Relaxed structures from a DFT study of interstitial Be at the As core of the 90° Shockley partial in BAs (F-43m)

They can include metastable forms and reference structures, such as a clean host or a free molecule. Learned potentials proposed many of the starting structures, and made any amorphous part.

The defect in the dipole's cell (As288B288Be), relaxed in r2SCAN:
577
Lattice="16.5858 -16.6472 0.0114 18.557 16.6472 -0.0169 0 0 13.5337" pbc="T T T"
As 17.342 -14.206 0.028
B 19.251 -13.497 0.026
As 13.298 -11.443 0.018
As 19.159 -11.427 0.018
B 15.248 -10.738 0.021
B 21.073 -10.708 0.011
As 9.283 -8.687 0.018
As 15.207 -8.657 0.015
As 21.037 -8.658 0.007
B 17.163 -7.967 0.013
As 17.176 -5.892 0.012
B 24.906 -5.297 0.014
B 7.259 -5.174 0.011
B 13.263 -5.178 0.009
B 19.136 -5.205 0.007
As 24.928 -3.271 0.011
As 30.638 -3.2 0.01
As 7.194 -3.081 0.005
As 13.338 -3.09 0.009
As 19.21 -3.132 0.007
B 3.222 -2.431 0.027
B 15.35 -2.416 0.009
As 26.667 -0.594 0.029
As 32.364 -0.37 0.001
As 15.563 -0.34 0.022
B 30.413 0.305 -0.002
B 1.006 0.354 0.039
B 17.544 0.352 0.003
As 17.783 2.424 0.008
As 30.022 2.374 0.01
As 6.497 2.488 0.007
As 12.062 2.556 0.023
B 19.772 3.118 0.004
B 31.96 3.129 0.014
B 13.998 3.182 0.008
As 25.842 5.124 0.001
As 14.074 5.232 0.007
As 19.884 5.193 0.005
B 27.843 5.831 0.003
B 16.017 5.908 0.004
B 21.869 5.873 0.006
As 16.051 7.969 0.005
As 21.905 7.959 0.006
B 12.19 8.649 0.009
B 23.875 8.649 0.008
B 17.993 8.663 0.003
As 12.179 10.69 0.02
As 17.978 10.734 0.004
As 23.862 10.747 0.004
B 14.101 11.392 0.002
B 19.917 11.432 0.004
As 19.845 13.508 0.006
B 15.946 14.186 0.003
B 26.845 -2.61 0.056
As 3.004 -0.339 0.069
B 6.749 0.393 0.079
B 11.602 0.572 0.297
B 9.952 0.566 0.993
As 9.329 2.543 1.526
As 10.304 -3.009 1.591
B 7.367 5.969 1.642
As 14.43 -14.214 1.719
B 16.352 -13.499 1.719
As 16.248 -11.428 1.712
As 22.046 -11.397 1.693
B 12.274 -10.785 1.712
B 18.181 -10.731 1.708
As 12.241 -8.673 1.701
As 18.139 -8.661 1.704
As 23.934 -8.648 1.676
B 8.292 -7.971 1.709
B 14.216 -7.971 1.708
B 20.079 -7.966 1.7
B 25.878 -7.998 1.694
As 25.874 -5.97 1.699
As 14.228 -5.876 1.707
As 20.086 -5.904 1.699
As 8.292 -5.843 1.698
B 27.801 -5.284 1.731
B 16.21 -5.196 1.706
B 22.033 -5.23 1.692
B 10.282 -5.128 1.65
As 22.085 -3.166 1.693
As 27.794 -3.241 1.745
As 4.25 -3.105 1.721
As 16.286 -3.115 1.709
B 24.036 -2.524 1.698
B 29.705 -2.548 1.721
B 6.205 -2.367 1.732
B 12.385 -2.355 1.683
B 18.273 -2.428 1.701
As 29.653 -0.5 1.729
As 18.451 -0.352 1.699
As 24.087 -0.441 1.681
B 20.439 0.341 1.678
B 33.265 0.347 1.704
B 14.687 0.367 1.726
As 26.713 2.347 1.732
As 14.894 2.443 1.702
As 20.724 2.409 1.692
As 3.65 2.454 1.711
B 28.96 2.983 1.709
B 16.856 3.129 1.701
B 22.765 3.074 1.69
B 5.525 3.195 1.69
B 11.178 3.309 1.684
As 28.84 5.116 1.701
As 16.961 5.201 1.697
As 22.851 5.164 1.695
As 11.205 5.313 1.69
B 24.856 5.822 1.708
B 13.141 5.942 1.695
B 18.923 5.893 1.696
As 24.878 7.947 1.699
As 13.158 7.98 1.699
As 18.964 7.968 1.696
B 15.09 8.663 1.696
B 20.924 8.662 1.696
As 15.075 10.719 1.697
As 20.912 10.745 1.697
B 16.997 11.423 1.696
B 22.867 11.454 1.697
As 16.929 13.491 1.695
B 18.841 14.2 1.696
As 18.642 16.293 1.703
As 12.725 -0.283 1.768
B 25.983 0.265 1.788
Be 27.752 0.252 1.808
B 3.976 0.375 1.773
As 6.042 -0.267 1.87
As 9.846 -0.237 3.028
B 8.353 3.279 3.249
B 9.406 -2.3 3.292
As 8.334 5.301 3.312
As 17.347 -14.204 3.412
B 19.254 -13.49 3.411
As 13.303 -11.443 3.404
As 19.16 -11.424 3.401
B 15.252 -10.738 3.402
B 21.078 -10.72 3.392
As 9.281 -8.69 3.398
As 15.21 -8.659 3.398
As 21.041 -8.664 3.389
B 11.253 -7.959 3.388
B 17.166 -7.968 3.396
B 22.972 -7.98 3.374
As 17.178 -5.894 3.394
As 22.97 -5.94 3.382
As 11.257 -5.838 3.37
B 24.912 -5.31 3.384
B 13.252 -5.162 3.399
B 19.137 -5.205 3.391
B 7.311 -5.114 3.399
As 24.923 -3.29 3.386
As 30.656 -3.204 3.414
As 13.305 -3.065 3.408
As 19.209 -3.135 3.39
As 7.3 -2.976 3.394
B 21.172 -2.451 3.386
B 3.206 -2.434 3.405
B 15.334 -2.408 3.405
As 21.308 -0.376 3.381
As 32.403 -0.368 3.421
As 2.986 -0.341 3.421
As 15.539 -0.333 3.443
B 23.257 0.296 3.377
B 30.461 0.311 3.408
B 1.014 0.356 3.404
B 11.787 0.397 3.442
B 17.542 0.354 3.414
As 17.786 2.426 3.394
As 23.693 2.353 3.411
As 30.033 2.374 3.404
As 12.025 2.484 3.371
As 6.474 2.558 3.396
B 13.973 3.146 3.39
B 19.778 3.118 3.387
B 31.969 3.131 3.391
As 25.842 5.114 3.424
As 14.062 5.213 3.386
As 19.888 5.196 3.386
B 27.843 5.827 3.398
B 16.01 5.895 3.387
B 21.875 5.878 3.386
B 10.253 5.973 3.375
As 10.254 7.998 3.384
As 16.047 7.959 3.386
As 21.913 7.97 3.385
B 12.194 8.653 3.391
B 17.99 8.657 3.388
B 23.89 8.668 3.387
As 12.188 10.69 3.401
As 17.975 10.728 3.387
As 23.889 10.781 3.384
B 14.11 11.39 3.397
B 19.913 11.427 3.387
As 19.838 13.503 3.387
B 15.962 14.185 3.395
B 26.831 -2.594 3.46
B 25.804 2.982 3.474
As 26.569 -0.596 3.72
B 6.93 0.562 3.696
B 8.573 0.557 4.404
As 9.192 2.523 4.927
As 10.291 -3.008 5.042
As 24.197 -0.548 4.953
B 7.375 5.957 5.029
As 14.427 -14.217 5.109
B 16.351 -13.501 5.106
As 16.247 -11.429 5.097
As 22.043 -11.388 5.092
B 12.291 -10.75 5.092
B 18.181 -10.732 5.093
As 12.256 -8.656 5.081
As 18.138 -8.662 5.089
As 23.939 -8.649 5.063
B 8.29 -7.973 5.09
B 14.225 -7.961 5.087
B 20.078 -7.97 5.082
B 25.875 -7.981 5.082
As 25.874 -5.95 5.088
As 14.237 -5.874 5.085
As 20.085 -5.909 5.082
As 8.291 -5.849 5.086
B 27.81 -5.297 5.106
B 16.217 -5.194 5.086
B 22.031 -5.238 5.074
B 10.275 -5.129 5.067
As 27.804 -3.265 5.128
As 22.078 -3.188 5.074
As 4.23 -3.124 5.089
As 16.297 -3.118 5.087
B 24.025 -2.562 5.069
B 29.676 -2.503 5.088
B 6.164 -2.371 5.085
B 18.283 -2.426 5.084
B 12.336 -2.348 5.121
As 18.471 -0.352 5.095
As 29.542 -0.407 5.067
B 20.445 0.347 5.08
B 3.856 0.371 5.128
B 14.569 0.373 5.147
B 33.308 0.35 5.101
As 27.002 2.336 5.141
As 14.879 2.443 5.091
As 20.717 2.417 5.083
As 3.647 2.461 5.094
B 16.851 3.125 5.084
B 22.738 3.096 5.083
B 28.975 3.083 5.096
B 5.529 3.215 5.093
B 11.129 3.18 5.058
As 11.177 5.24 5.061
As 16.959 5.2 5.081
As 22.843 5.178 5.081
As 28.889 5.169 5.085
B 24.844 5.849 5.092
B 13.12 5.908 5.076
B 18.924 5.889 5.079
As 13.147 7.959 5.079
As 18.963 7.965 5.079
As 24.873 7.959 5.081
B 15.086 8.643 5.078
B 20.923 8.655 5.079
As 15.078 10.697 5.079
As 20.908 10.737 5.078
B 17 11.416 5.081
B 22.86 11.441 5.076
As 16.939 13.486 5.083
B 18.853 14.199 5.085
As 18.683 16.295 5.098
As 5.806 -0.288 5.176
As 12.491 -0.258 5.243
B 27.57 0.302 5.26
As 8.68 -0.267 6.407
B 9.138 -2.33 6.666
As 21.4 -0.378 6.735
B 23.44 0.308 6.708
B 30.431 0.299 6.75
As 23.742 2.371 6.742
B 8.351 3.259 6.661
As 8.325 5.286 6.716
B 10.251 5.951 6.749
As 17.348 -14.204 6.802
B 19.256 -13.493 6.797
As 13.296 -11.443 6.788
As 19.163 -11.422 6.786
B 15.248 -10.737 6.788
B 21.078 -10.701 6.779
As 9.284 -8.683 6.783
As 15.208 -8.656 6.782
As 21.045 -8.648 6.775
B 11.258 -7.966 6.77
B 17.165 -7.966 6.781
B 22.98 -7.961 6.758
As 11.271 -5.858 6.752
As 17.178 -5.89 6.779
As 22.987 -5.914 6.767
B 24.932 -5.257 6.779
B 7.26 -5.173 6.778
B 13.263 -5.176 6.776
B 19.141 -5.202 6.775
As 24.965 -3.207 6.786
As 30.65 -3.22 6.767
As 7.194 -3.08 6.772
As 13.338 -3.089 6.777
As 19.218 -3.13 6.775
B 26.908 -2.583 6.84
B 3.225 -2.431 6.799
B 15.351 -2.415 6.777
B 21.19 -2.447 6.765
As 32.381 -0.375 6.773
As 3.014 -0.339 6.848
As 15.564 -0.339 6.792
B 1.026 0.356 6.825
B 6.749 0.393 6.847
B 17.547 0.353 6.776
As 17.784 2.426 6.777
As 30.012 2.371 6.791
As 6.498 2.488 6.775
As 12.062 2.555 6.79
B 25.823 3.012 6.779
B 19.774 3.119 6.774
B 31.953 3.127 6.785
B 13.997 3.183 6.774
As 25.85 5.129 6.77
As 14.074 5.233 6.772
As 19.885 5.194 6.773
B 27.844 5.84 6.77
B 16.017 5.908 6.772
B 21.869 5.874 6.774
As 10.252 7.982 6.755
As 16.052 7.968 6.773
As 21.905 7.96 6.773
B 12.192 8.642 6.773
B 17.994 8.661 6.771
B 23.875 8.65 6.774
As 12.185 10.68 6.784
As 17.98 10.731 6.773
As 23.862 10.748 6.77
B 14.107 11.379 6.763
B 19.919 11.43 6.773
As 19.848 13.506 6.778
B 15.953 14.18 6.768
As 27.207 -0.588 7.094
B 11.601 0.572 7.064
B 9.951 0.566 7.76
As 29.491 -0.549 8.34
As 9.329 2.542 8.293
As 23.934 -8.647 8.443
B 10.282 -5.127 8.417
As 10.304 -3.008 8.358
B 12.384 -2.354 8.45
As 24.221 -0.406 8.44
B 20.47 0.342 8.444
B 7.367 5.97 8.409
As 14.421 -14.216 8.487
B 16.347 -13.501 8.488
As 16.246 -11.429 8.479
As 22.047 -11.396 8.461
B 12.263 -10.784 8.476
B 18.18 -10.73 8.476
As 12.24 -8.673 8.468
As 18.141 -8.659 8.471
B 8.292 -7.967 8.475
B 14.215 -7.97 8.475
B 20.082 -7.961 8.467
B 25.876 -7.999 8.458
As 25.873 -5.971 8.465
As 14.229 -5.876 8.474
As 20.094 -5.898 8.466
As 8.293 -5.842 8.464
B 27.806 -5.32 8.503
B 16.211 -5.195 8.472
B 22.043 -5.217 8.459
As 27.804 -3.297 8.533
As 22.108 -3.15 8.46
As 4.251 -3.106 8.49
As 16.289 -3.115 8.475
B 29.704 -2.574 8.464
B 24.06 -2.489 8.47
B 6.206 -2.367 8.5
B 18.279 -2.426 8.467
As 18.469 -0.353 8.463
As 12.724 -0.283 8.534
B 33.247 0.346 8.474
B 3.983 0.375 8.546
B 14.686 0.368 8.492
As 26.739 2.313 8.511
As 14.893 2.444 8.468
As 20.736 2.411 8.457
As 3.653 2.454 8.48
B 28.88 2.979 8.47
B 16.855 3.13 8.468
B 22.774 3.075 8.458
B 5.527 3.196 8.458
B 11.178 3.309 8.45
As 28.834 5.115 8.462
As 16.96 5.202 8.464
As 22.855 5.165 8.461
As 11.205 5.312 8.457
B 24.858 5.832 8.473
B 13.141 5.941 8.462
B 18.923 5.893 8.464
As 13.158 7.977 8.466
As 18.964 7.968 8.464
As 24.878 7.951 8.464
B 15.089 8.662 8.465
B 20.924 8.661 8.463
As 15.073 10.717 8.467
As 20.913 10.744 8.465
B 16.996 11.42 8.464
B 22.868 11.453 8.465
As 16.924 13.487 8.463
B 18.837 14.199 8.466
As 18.634 16.29 8.479
As 6.046 -0.267 8.641
B 26.193 0.286 8.61
As 9.846 -0.237 9.795
B 8.354 3.278 10.016
B 22.971 -7.978 10.141
As 22.971 -5.938 10.149
As 11.258 -5.837 10.137
B 21.181 -2.445 10.15
B 9.406 -2.3 10.059
As 21.35 -0.371 10.145
As 32.29 -0.383 10.131
B 23.314 0.295 10.129
B 30.252 0.303 10.125
As 29.977 2.378 10.148
As 12.025 2.484 10.138
B 19.779 3.118 10.15
As 8.334 5.3 10.079
B 10.252 5.971 10.14
As 10.252 7.995 10.149
As 17.345 -14.205 10.178
B 19.253 -13.491 10.178
As 13.289 -11.451 10.167
As 19.159 -11.425 10.167
B 15.243 -10.744 10.167
B 21.077 -10.72 10.159
As 9.282 -8.686 10.164
As 15.206 -8.662 10.164
As 21.04 -8.664 10.156
B 11.252 -7.956 10.154
B 17.163 -7.97 10.162
As 17.179 -5.894 10.16
B 24.912 -5.309 10.15
B 13.252 -5.161 10.166
B 19.139 -5.203 10.156
B 7.312 -5.115 10.166
As 24.927 -3.287 10.154
As 30.635 -3.2 10.183
As 13.306 -3.065 10.174
As 19.217 -3.131 10.155
As 7.302 -2.977 10.162
B 26.834 -2.59 10.223
B 3.204 -2.435 10.173
B 15.334 -2.407 10.17
As 2.984 -0.342 10.19
As 15.542 -0.333 10.205
B 1.008 0.356 10.171
B 11.787 0.397 10.209
B 17.546 0.354 10.174
As 17.788 2.426 10.157
As 23.711 2.357 10.176
As 6.476 2.557 10.163
B 25.81 3.011 10.214
B 13.972 3.146 10.157
B 31.936 3.116 10.151
As 25.843 5.127 10.185
As 14.061 5.213 10.154
As 19.889 5.196 10.152
B 27.842 5.835 10.159
B 16.009 5.896 10.156
B 21.875 5.878 10.151
As 16.045 7.961 10.155
As 21.914 7.969 10.152
B 12.194 8.643 10.162
B 17.988 8.657 10.155
B 23.891 8.669 10.154
As 12.186 10.674 10.176
As 17.973 10.728 10.155
As 23.89 10.781 10.152
B 14.099 11.392 10.165
B 19.911 11.426 10.155
As 19.835 13.501 10.154
B 15.94 14.182 10.154
As 26.55 -0.58 10.428
B 6.932 0.562 10.464
B 8.575 0.558 11.172
As 24.227 -0.556 11.749
As 9.192 2.523 11.695
As 12.255 -8.657 11.847
As 23.935 -8.654 11.829
B 20.074 -7.973 11.848
B 25.872 -7.988 11.848
As 20.082 -5.912 11.848
B 22.025 -5.241 11.841
B 10.276 -5.129 11.834
As 22.074 -3.189 11.841
As 10.292 -3.008 11.808
B 24.018 -2.576 11.838
B 18.282 -2.427 11.847
B 20.442 0.347 11.832
B 33.235 0.346 11.833
As 20.716 2.416 11.844
B 16.852 3.124 11.848
B 22.735 3.094 11.841
B 11.129 3.18 11.826
As 11.177 5.24 11.828
As 16.959 5.199 11.847
As 22.842 5.177 11.846
As 28.885 5.172 11.848
B 13.12 5.907 11.846
B 18.924 5.888 11.845
B 7.374 5.955 11.795
As 18.963 7.964 11.845
As 24.872 7.96 11.849
B 15.083 8.648 11.847
B 20.923 8.655 11.845
As 15.071 10.705 11.849
As 20.908 10.737 11.844
B 16.993 11.42 11.846
B 22.86 11.44 11.843
As 16.926 13.492 11.846
B 18.843 14.2 11.846
As 18.644 16.291 11.839
As 14.409 -14.218 11.862
B 16.34 -13.507 11.867
As 16.24 -11.434 11.861
As 22.042 -11.39 11.858
B 12.287 -10.751 11.858
B 18.176 -10.736 11.859
As 18.135 -8.666 11.855
B 8.29 -7.974 11.857
B 14.223 -7.962 11.854
As 25.866 -5.96 11.854
As 14.236 -5.875 11.851
As 8.292 -5.85 11.854
B 27.801 -5.3 11.874
B 16.216 -5.195 11.851
As 27.783 -3.27 11.894
As 4.23 -3.124 11.855
As 16.297 -3.118 11.852
B 29.648 -2.498 11.867
B 6.163 -2.371 11.852
B 12.336 -2.348 11.888
As 18.472 -0.351 11.852
As 29.457 -0.411 11.868
As 5.807 -0.288 11.942
B 3.857 0.37 11.892
B 14.569 0.373 11.912
As 14.879 2.442 11.857
As 26.988 2.352 11.882
As 3.646 2.459 11.859
B 28.962 3.088 11.859
B 5.528 3.213 11.859
B 24.842 5.852 11.855
As 13.146 7.957 11.851
As 12.492 -0.258 12.008
B 27.518 0.321 11.957
As 8.68 -0.267 13.174
B 9.138 -2.33 13.433
B 8.35 3.259 13.428
B 11.258 -7.969 13.537
B 22.969 -7.977 13.524
As 11.271 -5.86 13.519
As 22.969 -5.938 13.532
B 21.176 -2.45 13.53
As 21.36 -0.376 13.502
B 23.362 0.297 13.464
As 23.713 2.358 13.506
B 25.802 2.999 13.512
As 8.325 5.286 13.483
B 10.251 5.952 13.517
As 10.252 7.983 13.523
